Simulation summary

Fe(TeO<sub>3</sub>)F (space group P2<sub>1</sub>/c) by r²SCAN+U => elastic constant (C44) 45.1 GPa, elastic constant (C55) 47.9 GPa, elastic constant (C66) 31.7 GPa, elastic constant (C15) -2.2 GPa, elastic constant (C25) 6.3 GPa, elastic constant (C35) -2.0 GPa